DFT results

DFT-PBEsol gives silver iron oxide (C2/m) (at the lattice parameters of NaFeO₂) a mean nearest-neighbour distance of 2.074 angstrom and a mean distance d_avg of the 6 nearest atoms from the Ag site of 2.417 angstrom. DFT-PBEsol gives Co₃SeSn₂Te (R3m) (-4.5% biaxial strain parallel to (101̄0), zero out-of-plane strain) a mean nearest-neighbour distance of 2.355 angstrom, a minimum first-shell distance around Te of 2.362 angstrom and a largest Te–ligand distance in the first coordination shell of 2.373 angstrom. DFT (LDA) gives HfN (P63/mmc) (remark: doubtful) a mean nearest-neighbour distance of 2.236 angstrom. DFT-r2SCAN predicts that Ba₂Sb₂O₅ (P2₁/c) (+2% biaxial strain parallel to (001), zero out-of-plane strain) has a mean nearest-neighbour distance of 2.147 angstrom, a minimum first-shell distance around Sb of 1.965 angstrom and a largest Sb–ligand distance in the first coordination shell of 2.121 angstrom. DFT-r2SCAN predicts that IrHf2VO8 (Cmm2) (on the lattice of IrHf2NbO8) has a mean nearest-neighbour distance of 1.959 angstrom and a mean distance d_avg of the 6 nearest atoms from the V site of 1.945 angstrom. DFT-PBE predicts that FeNiB₂ (I4̄m2) (-3.6% biaxial strain parallel to (001), zero out-of-plane strain) has a mean nearest-neighbour distance of 1.925 angstrom, a minimum first-shell distance around Ni of 2.090 angstrom and a largest Ni–ligand distance in the first coordination shell of 2.177 angstrom. DFT-PBEsol predicts that a 2D slab of Hf₃S₅Se (biaxial strain ε∥ = +0.75%) has a mean nearest-neighbour distance of 2.544 angstrom, a vertical distance between the top and bottom atoms of 3.034 angstrom, a minimum first-shell distance around Se of 2.667 angstrom and a largest Se–ligand distance in the first coordination shell of 2.667 angstrom. DFT-r2SCAN gives Rb₂SnAs₂ (Ibam) (at the lattice parameters of Cs₂SnAs₂) a mean nearest-neighbour distance of 3.100 angstrom and a mean distance d_avg of the 10 nearest atoms from the Rb site of 3.942 angstrom. DFT-PBE predicts that ScInGa₂O₆ (Cm) (+2% biaxial strain parallel to (001), zero out-of-plane strain) has a mean nearest-neighbour distance of 1.971 angstrom, a minimum first-shell distance around O of 1.922 angstrom and a largest O–ligand distance in the first coordination shell of 2.288 angstrom. DFT-PBE gives ZnPbPAs (R3m) (on the lattice of ZnSnPAs) a mean nearest-neighbour distance of 2.470 angstrom and a mean distance d_avg of the 4 nearest atoms from the Pb site of 2.663 angstrom. DFT-PBE predicts that NiCu5 (R-3m) (on the lattice of PtCu5) has a mean nearest-neighbour distance of 2.447 angstrom and a mean distance d_avg of the 8 nearest atoms from the Ni site of 2.450 angstrom. DFT-PBEsol predicts that CuAuO₂ (R3̄m) (at the lattice parameters of CuInO₂) has a mean nearest-neighbour distance of 1.911 angstrom and a mean distance d_avg of the 6 nearest atoms from the Au site of 2.188 angstrom. DFT-PBEsol gives ordered InP₀.₁₂₅As₀.₈₇₅ (I4̄2m) (+1.5% biaxial strain parallel to (110), zero out-of-plane strain) a mean nearest-neighbour distance of 2.635 angstrom, a minimum first-shell distance around As of 2.653 angstrom and a largest As–ligand distance in the first coordination shell of 2.671 angstrom. DFT-PBE gives Ca₂TiRuO₆ (I4/m) (at the lattice parameters of Sr₂TiRuO₆) a mean nearest-neighbour distance of 2.091 angstrom and a mean distance d_avg of the 12 nearest atoms from the Ca site of 2.799 angstrom. DFT-PBE gives Li₅Sn₇ (I4mm) (at the lattice parameters of Ir₅Sn₇) a mean nearest-neighbour distance of 2.718 angstrom and a mean first-shell distance ⟨R⟩ for the Li site of 2.790 angstrom. DFT (LDA) gives CdCuV2O7 (C2) (remark: doubtful) a mean nearest-neighbour distance of 1.752 angstrom, a lattice parameter a of 6.427 angstrom, a unit cell dimension b of 8.553 angstrom, a unit-cell edge length c of 4.899 angstrom and a mean distance d_avg of the 6 nearest atoms from the Cu site of 2.042 angstrom.